Computed values

At the r2SCAN+rVV10 level, strontium thiogallate (Fddd) shows a shear modulus of 27 GPa and a Young's modulus of 67 GPa.